Calculated properties

With PBEsol on HSE06 geometries, we obtain for the Ba-Nb pair (BaHf–NbHf) in m-HfO2 (charge -2, spin 1/2, about C1 symmetry, nucleus: Hf with 7 O at 2.05 to 2.25 Å, 3.49 Å from the atom with the most spin) a spin-up minus spin-down electron count in the atom's Voronoi cell of 0.004 electrons. With PBEsol ΔSCF on r2SCAN+rVV10 geometries, we obtain for an N atom (in C4H10NSi; bonded to 2 C and Si) of reacted SiMe2(NMe2)2 (split into C4H10NSi (on Ti), 2 × H (on Ti) and C2H6N (on Ti)) on clean Ti(0001) (coverage 0.84 per nm²) (remark: not checked against measurements; other products may be lower; the hole is probably overscreened in this small cell) a vacuum-referenced N 1s binding-energy shift (work function of the adsorbate-free surface added) vs. gas-phase SiMe2(NMe2)2 (N bonded to 2 C and Si) of -0.31 eV. Calculations on CH3NC(CH3)NCH* on Al-terminated NiAl(100) with r2SCAN+rVV10//rev-vdW-DF2 (remark: the same calculation in rev-vdW-DF2 missed its lab check) yield a formation energy taking CH4(g), NH3(g) and H2(g) as reference states of 3.48 eV. Calculations on the reaction [Mn(C2H4NO2)(H2O)4]⁺(aq) ⇌ [Mn(C2H4NO2)(OH)(H2O)3](aq) + H⁺(aq) (ligand, in any protonation state: glycinate) with r2SCAN-D4/SMD//B3LYP-D4 with no outer waters and a literature proton hydration energy (remark: the same calculation in ωB97M-V/SMD missed its lab check; the method's mean absolute error on like measurements is 4.0 log units) yield an ionisation constant pKa at 25 °C of 11.8. With rev-vdW-DF2, we obtain for the reaction Ni(acac)2(g) + 13/11 SiH4(g) → Ni(s) + 13/11 SiH3OC(CH3)(CHC(CH3)(O))(g) + 4/11 CH3C(CH2)OH(g) + 13/11 C2H4(g) + 7/11 CO2(g) (acac: acetylacetonate) (remark: this method missed its lab check, putting depositions too far uphill) an electronic energy of reaction of 0.20 eV, a ΔG_rxn (200 °C, each gas at 1 bar) of -0.85 eV, a ΔG_rxn (300 °C, each gas at 1 bar) of -1.06 eV and a ΔG_rxn (400 °C, each gas at 1 bar) of -1.28 eV. With r2SCAN+rVV10, we obtain for Li-Hf co-doped h-BN-like AlN (2.08% Li, 4.17% Hf of cation sites), constrained to be planar (stress-free, one quasi-random Al45Hf2LiN48 cell) an effective number of nearest neighbors of Al of 4.6, a mean bond distance of Al to its bonded neighbours of 1.947 Å, an effective number of nearest neighbors of Hf of 4.9, a mean bond distance of Hf to its bonded neighbours of 2.066 Å, an effective number of nearest neighbors of Li of 4.8 and a mean bond distance of Li to its bonded neighbours of 2.076 Å. Calculations on one H2O molecule in TiSi2O6 glass (at one cell's bottleneck, in a ring of 4 Ti, 5 Si and 9 O atoms, centred 1.92 Å from the nearest atom of the undisturbed glass, closest contact H to O 2.21 Å, at the transition state) with r2SCAN+rVV10 (remark: a learned potential made the glass; a lower path may be missing) yield a 7th highest harmonic frequency of the guest (host atoms fixed) of 300 1/cm and a 8th highest harmonic frequency of the guest (host atoms fixed) of 200 1/cm. Calculations on the band of the bend of CH bonded to two C and Hf (mixed with the C-C stretch of CH bonded to two C and Hf; the 3rd highest in wavenumber of 6 such; 4 modes per cell) at the reacting site after the step O-H* + HfCp2Cl2 → O-Hf(C5H5)2Cl* + HCl on α-cristobalite SiO2(101) with a single-silanol density of 4.9 nm⁻² (1.6 nm² cell) with PBEsol (remark: not checked against measurements; the product may have lower forms) yield an I_IR per cell (E ⊥ surface) of 5.6 km/mol. Calculations on a free-standing 0.44 nm diameter [0001] nanowire of Pt2Al3 in P-3m1 (5 atoms per repeat, as Al3Pt2) with PBEsol on rescaled r2SCAN geometries yield a DOS at E_F of 0.161 states/(eV atom). Calculations on the gas-phase reaction WBr5 + HCOOH → W(HCOO)Br4 + HBr with transition-state theory with Eckart tunneling on ωB97M-V//ωB97X-D3(BJ) (remark: this method missed its lab check on rates; strong spin-orbit coupling is left out) yield a log10(k_∞/k_coll) at 100 °C of -5.7, a log10(k_∞/k_coll) at 200 °C of -5.6, a log10(k_∞/k_coll) at 300 °C of -5.5 and a log10(k_∞/k_coll) at 400 °C of -5.4. With LAK on r2SCAN geometries, we obtain for an O atom (bonded to 2 Ga and 1 Zn; 3.14 Å from the defect) at an O vacancy (charge 0; the missing O was bonded to 3 Ga; nearest metals Ga at 1.6 Å, Ga at 1.6 Å, Ga at 2.9 Å, Zn at 3.7 Å and Ga at 3.7 Å) in amorphous Ga-Zn oxide (Ga:Zn = 5:1) (remark: such values missed their lab check; a learned potential made the glass) a ¹⁷O quadrupolar coupling constant C_Q of 5.44 MHz. With RPBE, we obtain for P diffusing along the (11-21)[1-100] STGB of hcp Ru (remark: the same calculation in r2SCAN missed its lab check) an E_a along [1-100], with any defect formation energy included of 2.78 eV, an E_a along [11-2-6], with any defect formation energy included of 2.83 eV, an activation energy in the easiest direction minus the bulk value of -0.58 eV and a minimum Q_gb plus segregation energy, relative to lattice diffusion of -1.68 eV. With binary-encounter-Bethe (BEB) theory on G0W0 levels//ωB97X-D3(BJ), we obtain for gaseous SbI3 (name: antimony triiodide) (remark: not checked against measurements) a total electron-impact ionization cross section at 10 eV of 0.424 Å², a total electron-impact ionization cross section at 12 eV of 2.95 Å², a total electron-impact ionization cross section at 15 eV of 7.51 Å², a total electron-impact ionization cross section at 20 eV of 13.1 Å², a total electron-impact ionization cross section at 30 eV of 19.1 Å² and a total electron-impact ionization cross section at 50 eV of 21.8 Å². Calculations on an O atom (neighbours Zn at 1.96 Å (which has 4 O), In at 2.10 Å (6 O), In at 2.22 Å (5 O); 2.36 Å from the defect) at an O vacancy with one H 4.4 Å away (charge -1; as H on metal; the missing O was bonded to 2 In and 2 Zn; the metals nearest to the vacant site are In at 1.8 Å, In at 2.0 Å, Zn at 2.2 Å, Zn at 3.2 Å and In at 3.5 Å) in a-In-Zn-O (cation ratio In:Zn = 2:1) with r²SCAN (remark: not checked against measurements; a learned potential made the glass; the structure isn't a minimum in HSE06; it may ionize in a larger cell; metals trap two of the electrons, and in HSE06 such forms are almost never as stable as charge +1; without the cell's charged background, about 0.2 eV higher per unit of positive charge; with the core hole its sign may differ) yield an O 1s binding energy shift in the initial-state approximation, relative to the O mean in the pristine film of -0.83 eV and an initial-state contribution to the O 1s binding energy shift, referenced to the same atom with no defect present of -0.70 eV. With r²SCAN, we obtain for a Zn atom (bonded to 3 O; 3.82 Å from the defect) at an O vacancy (charge +2; the missing O was bonded to 1 In, 1 Ga and 2 Zn; nearest metals Ga at 2.2 Å, Zn at 2.2 Å, Zn at 2.3 Å, In at 2.5 Å and Zn at 2.9 Å) in amorphous In-Ga-Zn oxide (In:Ga:Zn = 1:3:6) (remark: such values missed their lab check; a learned potential made the glass) an electric quadrupole interaction constant C_Q(⁶⁷Zn) of 58.9 MHz and an EFG asymmetry parameter η of 0.06. Calculations on an O atom (neighbours Ga at 1.88 Å (which has 4 O), Zn at 1.97 Å (4 O), Zn at 2.01 Å (3 O), Zn at 2.03 Å (4 O); 3.19 Å from the defect) at an O vacancy (charge +2; the missing O was bonded to 2 Ga and 1 Zn; nearest metals Zn at 2.3 Å, Ga at 2.9 Å, Ga at 2.9 Å, Zn at 3.0 Å and Zn at 3.2 Å) in a-Ga-Zn-O (cation ratio Ga:Zn = 1:5) with r2SCAN ΔSCF (remark: not checked against measurements; a learned potential made the glass; includes a lasting rearrangement of the glass; without the cell's charged background, about 0.2 eV higher per unit of positive charge) yield an O 1s chemical shift in binding energy, referenced to the average of all O sites in the defect-free film of 0.44 eV.